DFT results

Task: estimate the r2SCAN result for HfTiSb [#62].
Answer: bulk modulus B 125 GPa

Task: estimate the HSE06 result for As₂TeSe₂ [#160].
Answer: theoretical Eg (direct) 0.93 eV

Q: What does HSEsol give for In2S [R-3m]?
A: The formation enthalpy is -0.3 eV per atom.

Task: estimate the r²SCAN+rVV10 result for Ag₂Al₂Te₃S [#5].
Answer: ρ 5.14 g/cm^3, energy relative to competing phases 37 meV/atom and cohesion energy 3.55 eV per atom

Q: What does r2SCAN give for Zr₄WN₄ [#87]?
A: The ρ is 8.82 g/cm^3, the energy relative to competing phases is 206 meV/atom, the cohesion energy is 7.07 eV per atom and the density of states at the Fermi energy is 0.18 per eV per atom.

Task: estimate the r2SCAN result for CuCo₄GaSe₈ [#216].
Answer: magnetization M 0.0 μB/atom

Task: estimate the r2SCAN result for Ti₄WC₅ [#166].
Answer: modulus of rigidity 214 GPa and E 514 GPa

Task: estimate the r²SCAN+rVV10 result for Dy₂ZrS₅ [#62].
Answer: bulk modulus B 95 GPa